| Crystal | Case | Method | Spin polarization near the Fermi level [%] | net spin magnetization integrated over the cell [μB] | Maximum atom-resolved spin moment [μB] |
|---|---|---|---|---|---|
| hexagonal Ti3Sn | substitutional Mn impurity at the Sn site, 16.7% Mn doping | HSE | 5.20 | 4.607 | 4.284 |